DFT results

- Mg6Si2NF (Fm-3m), -0.8% biaxial strain in the (111) plane: TPSS volume per atom 16 Å^3/atom
- Au7In2Ga2 (C2/m): r²SCAN (remark: doubtful: it relaxed to a cell whose proportions differ from the given one's by over 8%) volume per atom 20 Å^3/atom
- Mn4GaGe3 (R3): BEEF-vdW magnetic moment per atom 0.9 Bohr magnetons per atom
- Ti6IrPt (Pm-3): r²SCAN density of electronic states g(E) within roughly 0.2 eV on either side of the Fermi level 1.243 states/eV per atom
- ScAuGa (P-62m): SCAN (remark: doubtful: it includes the strain energy of another functional's geometry) ΔE (vs. P-6m2 phase) -19.54 meV atom⁻¹
- ordered Sn0.5Ge0.5C2 (P3m1): PET-OMAD-S (machine-learned potential) volume per atom 11 Å^3/atom
- Sr4Hf4O11 (Amm2): MACE-MPA-0 (machine-learned potential) volume per atom 15 Å^3/atom
- K2TaAlO6 (Fm-3m): r2SCAN+SOC calculated energy gap 0.0 eV